A nanosheet of SnHfS₂SeTe was studied in DFT (PBE), where its energy of mixing from Sn2S2SeTe and Hf2S2SeTe as such sheets equals 12.31 meV/atom.